First-principles data

Ti Σ7(21-30) with Ca and Ni by VASP (PBEsol) -> grain boundary energy -0.323 J/m2, GB segregation energy -0.955 eV per solute, GB expansion δz 1.33 angstrom
LaUO₄ (R3̄m) by DFT-r2SCAN -> net spin moment 0.00 μB/atom
4H-SiC with aluminum and tin doping concentrations of 10^20.15 and 10^19.5 cm^-3, respectively, grown at 2175 °C and anion share 1 by VASP (PBEsol) (remark: in holes, at the solubility limit) -> log₁₀(doping limit/cm⁻³) 20.68
BaZr(BO₃)₂ (R3̄) by DD-r2SCANH with spin-orbit coupling -> calculated band gap 7.79 eV
crystal of SnO grown under hydrogen at 10^−3 bar, anion share 1 and a temperature of 700 °C, with indium doping of 10^20.1 per cm³ by our DFT code (r2SCAN) (remark: hydrogen from H2 or its compound with the anion, whichever gives it the lower chemical potential) -> log10 of the free hole concentration p in cm⁻³ 19.89, thermal ionisation energy of the acceptor 0.0867 eV, supersaturation of the dopant 0.105 eV
ordered GeTe₀.₂₅S₀.₇₅ (R3) by DFT-HSE06 -> calculated band gap 1.11 eV
full-Heusler YPd₂Bi, compare: mixture by PBEsol against the same mixture -> E(compound) − E(competing-phase mixture) in PBEsol 78 meV per atom
Ba3Sc4O9 (R-3m) by DFT-r2SCAN -> mean atomic volume 14.4 Å^3/atom
B2 LiMg by r2SCAN+rVV10 -> theoretical density 1.29 g/cm³, energy relative to the most stable decomposition products -8 meV per atom, cohesive energy 1.77 eV/atom, N(EF) 0.39 per eV per atom
Ba₃AsN (P6₃/mmc) by r2SCAN+rVV10 -> theoretical density 5.58 g/cm³, energy relative to the most stable decomposition products -62 meV per atom, cohesive energy 3.98 eV/atom
RaBeSe2 (C2/m) by DFT-HSE06 -> calculated direct gap Eg^dir 3.41 eV
Cd3PCl3 (Pm-3m) by r2SCAN+rVV10 -> calculated band gap 0.14 eV; vs experimental value: Cd3PCl3 (phase not stated): optical gap 2.7 eV (UV-visible absorption)
threefold-coordinated oxygen vacancy adjacent to Zr and Sc in polar HfO₂ at Δμ(O) = −2 eV by our DFT code (r2SCAN, Freysoldt) (remark: Fermi level 2 eV below the conduction edge) -> defect formation energy 3.20 eV
CuI:Li (N_Li = 10^16.5 cm⁻³, T_growth = 350 °C, anion share = 0.81) by VASP (PBEsol with hybrid band edges) -> log10 of the free hole concentration p in cm⁻³ 19.22, thermal ionisation energy of the acceptor 0.150 eV, base-10 logarithm of the compensating charge per cubic centimeter 18.06, log₁₀ solid solubility (cm⁻³) 21.44, supersaturation of the dopant -0.610 eV
SrLuPd₂ (Fm3̄m) by DFT-r2SCAN -> mean atomic volume 22.2 Å^3/atom
TiN: the TiN(001) surface with 1 Cl and 2 O added, and 1 N removed, structure d2e683 by our DFT code (PBEsol) -> E − E_start 0.23 eV